Computed values

Q: What does DFT (r2SCAN) give for SrTa2S4 (Pmm2)?
A: The calculated band gap is 0.5 eV.

Q: What does DFT (r2SCAN) give for cubic Ti6OsSb (No. 200)?
A: The ρ is 7.49 g/cc, the formation energy ΔE_cp relative to the most competing phases is 77 meV atom⁻¹, the cohesion energy is 5.21 eV atom⁻¹ and the DOS at E_F is 1.22 per eV per atom.

Q: What does DFT (r2SCAN) give for orthorhombic BaAuH (No. 63)?
A: The total magnetic moment per atom is 0.0 μ_B/atom.

Q: What does DFT (r2SCAN) give for wurtz-stannite Ag2CdGeS4?
A: The ρ is 4.77 g/cc, the formation energy ΔE_cp relative to the most competing phases is -10 meV atom⁻¹ and the cohesion energy is 3.26 eV atom⁻¹.
When it is measured, the density is 4.8334 g/cm³ (orthorhombic, Pmn2_1, X-ray density).

Task: estimate the phonons alone in r2SCAN, at 300 K result for tetragonal ThIr2Be2 (No. 139).
Answer: electron λ_mfp (300 K, r2SCAN) 10.9 nm

Q: What does DFT (r2SCAN) give for hexagonal TiBeSi (No. 194)?
A: The ρ is 3.73 g/cc, the formation energy ΔE_cp relative to the most competing phases is 40 meV atom⁻¹, the cohesion energy is 4.93 eV atom⁻¹ and the DOS at E_F is 0.22 per eV per atom.

Task: estimate the r2SCAN+rVV10 result for Pt2SbTe (P-6m2).
Answer: ρ 12.52 g/cc, formation energy ΔE_cp relative to the most competing phases 108 meV atom⁻¹, cohesion energy 4.68 eV atom⁻¹ and DOS at E_F 0.58 per eV per atom

Task: estimate the phonons alone in r2SCAN, at 300 K result for orthorhombic HfReBeB (No. 38).
Answer: electron λ_mfp (300 K, r2SCAN) 21.4 nm

Task: estimate the DFT (r2SCAN) result for hexagonal Li3NbO3 (No. 187).
Answer: E_form -2.1 eV atom⁻¹

Task: estimate the DFT (r2SCAN) result for rhombohedral Y3AsS2 (No. 166).
Answer: cell volume per atom 23 Å^3/atom

Q: What does r2SCAN+rVV10 give for wurtzite ZnO (No. 186)?
A: The ρ is 5.77 g/cc, the formation energy ΔE_cp relative to the most competing phases is -954 meV atom⁻¹ and the cohesion energy is 3.93 eV atom⁻¹.
When ZnO (P63mc) is measured, the density is 5.7 g/cm³ (wurtzite, 300 K) and the cohesive energy is 728.18 kJ/mol (standard enthalpy of atomisation at 298 K).

Task: estimate the DFT (r2SCAN) result for AgMgScBr6 (P312).
Answer: energy separation between the highest and second-highest valence bands at the VBM k-point 0.38 eV, minimum energy separation to the next conduction band for states near the CBM 0.00 eV, closest approach in energy of the top valence band to the next lower band around the VBM 0.00 eV and r2SCAN hole effective mass averaged in the layer plane 1.78 m0

Q: What does r2SCAN+rVV10 give for monoclinic KB2F7 (No. 5)?
A: The total magnetic moment per atom is 0.0 μ_B/atom.

Task: estimate the r2SCAN+rVV10 result for monoclinic Ba2P2Se6 (No. 14).
Answer: static relative permittivity 9

Q: What does DFT (r2SCAN) give for orthorhombic Ca3Mg4Si4 (No. 71)?
A: The plasmonic FOM (−Re ε/Im ε) at 300 nm is 0.67, the reflectivity at 300 nm is 61 %, the visible light transmittance of a film 10 nm thick is 15 % and the reflectance difference between polarizations at 300 nm is 7 points.

Task: estimate the DFT-PBEsol result for trigonal TlTe2 (No. 164) (wavelength: 532, thickness: 10).
Answer: lowest principal plasma energy 7.46 eV, reflectivity at 532 nm 91 %, plasmonic FOM (−Re ε/Im ε) at 532 nm 4.85, CIE 1976 lightness (L*) 96, redness (a*) -2 and colour coordinate b* 5

Task: estimate the DFT (r2SCAN) result for monoclinic MgPt3O4 (No. 12).
Answer: ρ 11.83 g/cc, formation energy ΔE_cp relative to the most competing phases 29 meV atom⁻¹, cohesion energy 4.88 eV atom⁻¹ and DOS at E_F 0.09 per eV per atom

Q: What does isotropic Eliashberg theory in PBEsol give for RaPdHg (P-62m)?
A: The isotropic Eliashberg T_c is 0.2 K.

Q: What does DFT (r2SCAN) give for half-Heusler LuPtSb?
A: The ρ is 11.93 g/cc, the formation energy ΔE_cp relative to the most competing phases is -215 meV atom⁻¹ and the cohesion energy is 5.50 eV atom⁻¹.

Task: estimate the DFT (r2SCAN) result for cubic Li2CuSi (No. 216).
Answer: width of the transparency window above the lowest plasmon 0.66 eV, hyperbolic bandwidth 0.00 eV, chroma in the L*a*b* color space 78, CIE 1976 lightness (L*) 83, redness (a*) 12 and colour coordinate b* 77

Q: What does DFT (r2SCAN) give for BaNi2P4 (Immm)?
A: The solar absorptivity of a planar surface is 55 %, the plasmonic FOM (−Re ε/Im ε) at 800 nm is 0.00, the reflectivity at 800 nm is 43 %, the visible light transmittance of a film 10 nm thick is 36 % and the reflectance difference between polarizations at 800 nm is 14 points.

Task: estimate the r2SCAN, fully quasi-harmonic result for full-Heusler Ru2TiSi.
Answer: mean linear thermal expansion coefficient at 300 K within the full quasi-harmonic approximation (r2SCAN) 6.7 ppm/K

Q: What does DFT (LDA) give for rhombohedral ErInTe2 (No. 166) (compare: elements) (remark: 4f levels left out)?
A: The V_LDA is 30.34 Å^3/atom and the LDA formation energy is -0.923 eV atom⁻¹.

Q: What does r2SCAN+rVV10 give for monoclinic Zr2Se3S3 (No. 6)?
A: The minimum optical vibrational frequency is 71 cm⁻¹ and the top of the phonon spectrum at Γ with the LO–TO correction applied is 530 cm⁻¹.

Task: estimate the DFT (r2SCAN) result for cubic MgNi2Sn (No. 225).
Answer: total magnetic moment per atom 0.0 μ_B/atom

Q: What does DFT (r2SCAN) give for rhombohedral PbSnO3 (No. 161)?
A: The E_form is -1.6 eV atom⁻¹.

Q: What does hybrid DFT (HSE06) give for tetragonal TiNF (No. 129)?
A: The calculated band gap is 1.5 eV.

Q: What does DFT-PBEsol give for cubic AgOsO3 (No. 227)?
A: The ρ is 8.91 g/cc and the DOS at E_F is 0.54 per eV per atom.

Task: estimate the DFT (r2SCAN) result for orthorhombic Rb2MoO3(SeO3) (No. 62) (remark: without LO-TO splitting).
Answer: ω_max(Γ) 949 cm⁻¹

Q: What does hybrid DFT (HSE06) give for KF3 (R-3m)?
A: The calculated band gap is 4.3 eV.

Task: estimate the DFT (r2SCAN) result for La2Cd3Sn3O12 (P-1).
Answer: E_form -2.1 eV atom⁻¹

Task: estimate the r2SCAN with spin-orbit coupling result for orthorhombic In3AsTe3 (No. 25).
Answer: single-axis share of the spin texture at the conduction band minimum in r²SCAN 97 %, CBM spin splitting (r2SCAN) 58 meV, spin splitting at the top of the valence band with the r2SCAN meta-GGA 65 meV, α_R (CBM, r2SCAN) 2.13 eV Å and valley splitting at the valence band maximum (r2SCAN) 0.000 meV